compound; space group; system; functional; average volume per atom [Å^3/atom]
LuSi2NbO8; I-4m2; -; MACE-MPA-0 (machine-learned potential); 11.2
Co11Ru; Pmm2; -3% (001) biaxial strain; DFT-PBE; 10.8
WTiO4; Cmmm; -; DFT-r2SCAN; 10.8
Li2TaNbO6; Amm2; -; revPBE; 14.9